- Mo2S3Se, freestanding sheet, both in-plane lattice constants changed by +1.2%: MS2 (remark: doubtful) ionization potential (IP) 6.1 eV
- WMoS4, sheet: PW91 ionization potential (IP) 5.9 eV
- HfSSe, sheet, -1% biaxial strain in its plane: r2SCAN+rVV10 ionization potential (IP) 6.1 eV
- W2S3Se, freestanding sheet, uniaxial strain of +0.5% parallel to the shortest primitive vector: DFT-r2SCAN (remark: doubtful) ionization potential (IP) 5.5 eV
- SnO, freestanding sheet, uniaxial strain of +2.4% parallel to the shortest primitive vector: DFT-PBE ionization potential (IP) 5.4 eV
- WSSe, sheet: WC (remark: doubtful) ionization potential (IP) 5.1 eV
- SnSc2Se4, sheet: DFT-PBE (remark: doubtful) ionization potential (IP) 5.3 eV
- YOBr, freestanding sheet, fixed SbOBr cell: DFT (LDA) ionization potential (IP) 7.7 eV
- Sc2Ge2Se5, freestanding sheet, both in-plane lattice constants changed by +1%: r2SCAN+rVV10 ionization potential (IP) 5.9 eV
- MoSeTe, freestanding sheet: DFT-HSE06 (remark: doubtful) ionization potential (IP) 5.1 eV
- LiO4Br, freestanding sheet: LAK ionization potential (IP) 8.8 eV
- In2SbBr, freestanding sheet, fixed In2SbCl cell: RPBE ionization potential (IP) 4.4 eV
- WMoO6, sheet, +2.4% uniaxial strain along a shortest lattice vector: HSE06@PBE (remark: doubtful) ionization potential (IP) 9.2 eV
- InBr, freestanding sheet: DFT (LDA) ionization potential (IP) 5.3 eV
- LiBiBr4, freestanding sheet: DFT (LDA) ionization potential (IP) 7.4 eV
- CrOCl, freestanding sheet: DFT-PBEsol ionization potential (IP) 5.5 eV